First-principles data

HSE06@PBE run on BaLaBiCl8 (C2), +1% uniaxial strain along [010] finished: calculated smallest direct gap = 4.454 eV
HSE06@PBE run on CaH2O2, 2D sheet finished: calculated smallest direct gap = 5.368 eV